{"formula": "HOCl + GeH3(GeH3) reaction yielding HCl + GeH2(OH)(GeH3) in water", "case": "undissociated molecules at 1 mol/L in pure water, no explicit solvent", "xc": "LC-ωPBE-D3(BJ)/SMD//B3LYP-D4", "remark": "checked against only a few measurements", "reaction Gibbs energy ΔrG at 25 °C [kJ mol⁻¹]": -273.2}
{"formula": "the aqueous reaction S(O)2(OH)(OOH) + SiH2(OH)(AsH2) → H2SO4 + SiH2(OH)(OAsH2)", "case": "undissociated molecules at 1 mol/L in pure water, no explicit solvent", "xc": "r2SCAN-D4/SMD//B3LYP-D4", "remark": "checked against only a few measurements", "reaction Gibbs energy ΔrG at 25 °C [kJ mol⁻¹]": -389.5}
{"formula": "HF + Cd(OH)(SH)(H2O)2 reaction yielding H2S + CdF(OH)(H2O)2 in water", "case": "undissociated molecules at 1 mol/L in pure water, no explicit solvent", "xc": "LC-ωPBE-D3(BJ)/SMD//B3LYP-D4", "remark": "checked against only a few measurements; the continuum hydrates HF too weakly", "reaction Gibbs energy ΔrG at 25 °C [kJ mol⁻¹]": 18.9}
{"formula": "the aqueous reaction HF + AlCl2(NH2)(H2O) → NH3 + AlFCl2(H2O)", "case": "undissociated molecules at 1 mol/L in pure water, no explicit solvent", "xc": "r2SCAN-D4/SMD//B3LYP-D4", "remark": "checked against only a few measurements; the continuum hydrates HF too weakly", "reaction Gibbs energy ΔrG at 25 °C [kJ mol⁻¹]": -18.9}